Task: estimate the r2SCAN result for Sr2Pd4Ge3Sb (space group P-4m2).
Answer: mean net atomic charge of Sr from Bader analysis 1.42 e, mean net atomic charge of Pd from Bader analysis -0.68 e, mean net atomic charge of Ge from Bader analysis -0.03 e and mean net atomic charge of Sb from Bader analysis -0.02 e

Task: estimate the r2SCAN result for Ti2Co2In (space group Immm).
Answer: mean net atomic charge of Ti from Bader analysis 1.26 e, mean net atomic charge of Co from Bader analysis -1.09 e and mean net atomic charge of In from Bader analysis -0.35 e

Task: estimate the r2SCAN result for PrAuSn (space group P63mc).
Answer: mean net atomic charge of Pr from Bader analysis 1.56 e, mean net atomic charge of Au from Bader analysis -1.24 e and mean net atomic charge of Sn from Bader analysis -0.32 e

Q: What does r2SCAN give for Sc3HfIr2 (space group Pmc21)?
A: The mean net atomic charge of Sc from Bader analysis is 1.48 e, the mean net atomic charge of Hf from Bader analysis is 1.44 e and the mean net atomic charge of Ir from Bader analysis is -2.93 e.

Q: What does r2SCAN+rVV10 give for Li3Y3TiTe8 (space group R-3m)?
A: The mean net atomic charge of Li from Bader analysis is 0.90 e, the mean net atomic charge of Y from Bader analysis is 1.85 e, the mean net atomic charge of Ti from Bader analysis is 1.59 e and the mean net atomic charge of Te from Bader analysis is -1.23 e.

Task: estimate the r2SCAN result for SrMgZnGa2 (space group I-4m2).
Answer: mean net atomic charge of Sr from Bader analysis 1.35 e, mean net atomic charge of Mg from Bader analysis 1.44 e, mean net atomic charge of Zn from Bader analysis -0.39 e and mean net atomic charge of Ga from Bader analysis -1.20 e

Task: estimate the r2SCAN result for YSc3Hf (space group Pmma).
Answer: mean net atomic charge of Y from Bader analysis 0.13 e, mean net atomic charge of Sc from Bader analysis 0.52 e and mean net atomic charge of Hf from Bader analysis -1.70 e

Task: estimate the r2SCAN result for Cs2KEuF6 (space group Fm-3m).
Answer: mean net atomic charge of Cs from Bader analysis 0.92 e, mean net atomic charge of K from Bader analysis 0.89 e, mean net atomic charge of Eu from Bader analysis 2.24 e and mean net atomic charge of F from Bader analysis -0.83 e

Task: estimate the r2SCAN result for MnC4N6 (space group Pnnm).
Answer: mean net atomic charge of Mn from Bader analysis 1.60 e, mean net atomic charge of C from Bader analysis 1.78 e and mean net atomic charge of N from Bader analysis -1.45 e

Task: estimate the r2SCAN+U result for V5O12 (space group P1).
Answer: mean net atomic charge of V from Bader analysis 2.32 e and mean net atomic charge of O from Bader analysis -0.97 e

Q: What does r2SCAN give for Zr3CoNiPdAl3 (space group P-6)?
A: The mean net atomic charge of Zr from Bader analysis is 1.50 e, the mean net atomic charge of Co from Bader analysis is -1.99 e, the mean net atomic charge of Ni from Bader analysis is -2.98 e, the mean net atomic charge of Pd from Bader analysis is -2.27 e and the mean net atomic charge of Al from Bader analysis is 0.92 e.

Task: estimate the r2SCAN result for Y2Co2GeSiC (space group Cm).
Answer: mean net atomic charge of Y from Bader analysis 1.71 e, mean net atomic charge of Co from Bader analysis -0.26 e, mean net atomic charge of Ge from Bader analysis -0.90 e, mean net atomic charge of Si from Bader analysis -0.63 e and mean net atomic charge of C from Bader analysis -1.38 e

Task: estimate the r2SCAN result for MnRh14Cu (space group P4/mmm).
Answer: mean net atomic charge of Mn from Bader analysis 0.89 e, mean net atomic charge of Rh from Bader analysis -0.08 e and mean net atomic charge of Cu from Bader analysis 0.25 e

Q: What does r2SCAN+rVV10 give for Rb2Ga2Sb2Se (space group C2/m)?
A: The mean net atomic charge of Rb from Bader analysis is 0.78 e, the mean net atomic charge of Ga from Bader analysis is 0.51 e, the mean net atomic charge of Sb from Bader analysis is -0.74 e and the mean net atomic charge of Se from Bader analysis is -1.11 e.

Task: estimate the r2SCAN result for CoNi6Sn (space group P-6m2).
Answer: mean net atomic charge of Co from Bader analysis 0.26 e, mean net atomic charge of Ni from Bader analysis -0.14 e and mean net atomic charge of Sn from Bader analysis 0.57 e

Q: What does r2SCAN give for Sr3Rh2Zn2 (space group Pbcm)?
A: The mean net atomic charge of Sr from Bader analysis is 1.23 e, the mean net atomic charge of Rh from Bader analysis is -1.37 e and the mean net atomic charge of Zn from Bader analysis is -0.48 e.